6H-SiC (P6_3mc), input structure in space group P63mc; r2SCAN-L; heat of formation: -0.3 eV per atom; vs experiment: formation enthalpy -0.338 eV/atom (6H, 298 K)
alpha-Si3N4 (P31c), +1.8% shear strain between [0001] and [11-20]; GGA-PBEsol; me*: 0.69 mₑ; vs experiment: Si3N4 (amorphous): electron mass 0.5 m_e (film, approximate value)